Sc2Fe3Ir in P63/mmc | DFT-r2SCAN | plasma energy 2.62 eV | √⟨v_F²⟩ 2.70 ×10⁵ m/s | resistivity–mean free path product (ρλ) 21.3 ×10⁻¹⁶ Ω m² | ħω_p,min 2.33 eV | ωp,max 3.11 eV | resistivity × MFP along the best axis 15.0 ×10⁻¹⁶ Ω m²